## InBAs₂(112̄0) surface [R3m, #160], 7.5 Å slab
revPBE+D3(BJ) results
calculated band gap: 0.45 eV